rev-vdW-DF2//r²SCAN+rVV10 predicts that the removal of one surface atom as SiBr4(g) on Si(111), H-capped at every top Si atom, with Br in place of 7.8 H per nm² (1.15 nm² cell) (remark: not checked against measurements; an upper bound; its electronic state is in doubt) has a removal energy (at the easiest site found, with any ligands taken from the surface) of 6.15 eV. r²SCAN+rVV10 predicts that the removal of one surface atom as GeF4(g) on Si0.5Ge0.5(100)-2×1 with one H per dimer atom, post-replacement of 3.3 H/nm² with F (1.23 nm² cell) (remark: not checked against measurements; an upper bound; one random arrangement of the alloy) has a removal energy (at the easiest site found, with any ligands taken from the surface) of 9.24 eV. RPBE//r²SCAN+rVV10 predicts that the removal of one surface atom as H2O(g) on rearranged, initially bare monoclinic HfO2(001) surface at an adsorbed HBr coverage of 2.8 nm⁻² (1.05 nm² cell) (remark: not checked against measurements; an upper bound) has a removal energy (at the easiest site found, with any ligands taken from the surface) of 1.04 eV. RPBE//r²SCAN+rVV10 predicts that the removal of one surface atom as AlCl3(g) on initially bare Al(100), after adsorbing 12.6 Cl per nm² (1.27 nm² cell) (remark: not checked against measurements; a rebuilt layer, which a real surface needn't reach; an upper bound) has a removal energy (at the easiest site found, with any ligands taken from the surface) of -0.24 eV. RPBE//r²SCAN+rVV10 gives the removal of one surface atom as CuH(g) on copper (110) surface, bare before adsorption, with 8.4 × 10¹⁴ H atoms/cm² adsorbed (0.72 nm² cell) (remark: not checked against measurements; an upper bound) a removal energy (at the easiest site found, with any ligands taken from the surface) of 2.63 eV. RPBE//r²SCAN+rVV10 gives the removal of one surface atom as AlCl3(g) on initially clean amorphous Al2O3 after adsorption of 9.9 HCl/nm² (1.11 nm² cell) (remark: not checked against measurements; a rebuilt layer, which a real surface needn't reach; an upper bound; one patch of a glass that a learned potential made) a removal energy (at the easiest site found, with any ligands taken from the surface) of 1.00 eV.